Computed values

compound; symmetry; case; functional; remark; lowest principal value of the elastic dipole (positive if it expands the crystal) (charge 0) [eV]; middle principal value of the elastic dipole (positive if it expands the crystal) (charge 0) [eV]; highest principal value of the elastic dipole (positive if it expands the crystal) (charge 0) [eV]
HfO2; Pca21; Si on Hf's site, in its lowest form at each charge; DD-r²SCAN; not checked against measurements; -13.8; -7.5; 6.7